Formula	Symmetry	Method	Result
CsPdS	C2/m	r2SCAN+rVV10	unscreened Drude plasma frequency ħω_p 2.98 eV; lowest bare plasma energy over all polarisations 0.17 eV; energy of the lowest plasmon mode 2.24 eV; spectral width of the transmission window above the plasmon 0.66 eV; solar-weighted absorptance of an optically thick sample 69 %; visible light transmission (VLT) through a 10 nm film 84 %
ordered Ba0.5Sr0.5InSn	P6_3/mmc	r2SCAN	unscreened Drude plasma frequency ħω_p 2.13 eV; lowest bare plasma energy over all polarisations 1.75 eV; energy of the lowest plasmon mode 10.87 eV; interband transition threshold 0.48 eV; solar-weighted absorptance of an optically thick sample 49 %; visible light transmission (VLT) through a 10 nm film 20 %